Calculated properties

Vashishta (force field) gives wurtzite indium(III) phosphide in P6$_3$mc (under +3% shear between [11$\bar{2}$0] and [0001]) an E$_{strained}$ − E$_{unstrained}$ of 2.046 meV atom⁻¹ and a tangential stress of 0.810 GPa. GGA-PBEsol gives Zn$_6$S$_3$Se$_2$Te in P3m1 (ε$_{biax}$ = +0.75% in the (0001) plane) an E$_{strained}$ − E$_{unstrained}$ of 0.995 meV atom⁻¹ and a mean in-plane stress σ$_∥$ (positive = tensile) of 0.974 GPa. PET-OMat-S (machine-learned potential) gives CaHgI2 in R-3m, no. 166 (+4.5% biaxial strain in (11-20), no Poisson relaxation) an E$_{strained}$ − E$_{unstrained}$ of 6.248 meV atom⁻¹ and a mean in-plane stress σ$_∥$ (positive = tensile) of 0.407 GPa. r2SCAN+D3(BJ) predicts that Sr$_3$Bi$_2$Se$_6$ in R$\bar{3}$m (uniaxial strain ε = -1.5% along [1$\bar{1}$00]) has an E$_{strained}$ − E$_{unstrained}$ of 1.300 meV atom⁻¹ and a longitudinal stress in uniaxial tension (+) or compression (−) of -0.925 GPa.